RaAg₂SiSe₄ (space group I222, No. 23) by DFT-HSE06 -> calculated smallest direct gap 1.64 eV
Hg₃ZnSe₄ (space group I4̄2m, No. 121) by DFT-HSE06 -> calculated smallest direct gap 0.39 eV
SrAgAs (space group P63/mmc) by HSEsol -> calculated smallest direct gap 0.40 eV, density 6.21 g/cm3, energy relative to the most stable decomposition products -89 meV atom⁻¹
B₂O₃ (boron oxide) (space group P2₁2₁2₁, No. 19) by DFT-r2SCAN -> calculated smallest direct gap 6.44 eV
MgTiN₂ (space group R3̄m, No. 166) by DFT-HSE06 -> calculated smallest direct gap 2.55 eV
SrHgO₂ (space group R3̄m, No. 166) by DFT-HSE06 -> calculated smallest direct gap 4.26 eV, density 6.52 g/cm3, energy relative to the most stable decomposition products -193 meV atom⁻¹
Li3(BF4)F2 (space group C2) by DFT-HSE06 -> calculated smallest direct gap 9.26 eV, density 2.02 g/cm3
Hf₂TiO₆ (space group Pca2₁, No. 29) by DFT-HSE06 -> calculated smallest direct gap 4.44 eV, calculated band-gap energy (incl. SOC) 4.44 eV, density 8.49 g/cm3, energy relative to the most stable decomposition products 31 meV atom⁻¹
Ag₂PdF₄ (space group P4/mmm, No. 123) by DFT-HSE06 -> calculated smallest direct gap 2.93 eV
half-Heusler HfCoSb (space group F4̄3m, No. 216) by DFT-r2SCAN -> calculated smallest direct gap 2.04 eV
AgScSe2 (space group R3m) by DFT-HSE06 -> calculated smallest direct gap 2.43 eV
TiVF₆ (space group R3̄, No. 148) by r2SCAN+U -> calculated smallest direct gap 0.75 eV
Cs2PoF6 (space group Cmcm) by DFT-HSE06 -> calculated smallest direct gap 6.40 eV, density 5.35 g/cm3, energy relative to the most stable decomposition products 21 meV atom⁻¹
AcMoBO₆ (space group P2₁, No. 4) by DFT-HSE06 -> calculated smallest direct gap 5.52 eV
K₂Ta₃Cl₉ (space group C2/m, No. 12) by rev-vdW-DF2 -> calculated smallest direct gap 1.45 eV
ZnHfTeO6 (space group P321) by r2SCANh -> calculated smallest direct gap 4.94 eV, calculated band-gap energy (incl. SOC) 4.88 eV, density 7.52 g/cm3, energy relative to the most stable decomposition products -40 meV atom⁻¹
Li2CaGeO4 (space group I-42m) by HSEsol -> calculated smallest direct gap 6.31 eV, density 3.76 g/cm3
LiBiO₃ (lithium bismuthate) (space group Pnna, No. 52) by DFT-HSE06 -> calculated smallest direct gap 2.28 eV; vs observed: LiBiO3 (Pccn): optical gap 1.7 eV (diffuse reflectance)
RbMnO₂ (space group Pmmn, No. 59) by r2SCAN+U+rVV10 -> calculated smallest direct gap 2.43 eV
Li₂GeAs₂ (space group C2/c, No. 15) by DFT-HSE06 -> calculated smallest direct gap 1.42 eV
Bi₂O₂(CN₂) (space group Fmmm, No. 69) by DFT-r2SCAN -> calculated smallest direct gap 1.22 eV
MgNb2N4 (space group P41212) by DFT-r2SCAN -> calculated smallest direct gap 1.21 eV
KZnAs (space group P6₃/mmc, No. 194) by DFT-HSE06 -> calculated smallest direct gap 1.16 eV
Cs₂TiI₆ (cesium titanium iodide) (space group Fm3̄m, No. 225) by DFT-r2SCAN -> calculated smallest direct gap 1.11 eV